{"compound": "Sc4GeCBi", "space_group": "P21/m", "system": "Sb substituting for Bi, 1 in 4", "method": "r2SCAN", "density of states within about 0.4 eV of the Fermi energy [states/eV per atom]": 0.589}
{"compound": "Al₈CaCu₄", "space_group": "C2/m", "system": "Hg replacing Al (Hg_Al) (14-fold site), 1 in 16", "method": "PBEsol", "density of states within about 0.4 eV of the Fermi energy [states/eV per atom]": 0.239}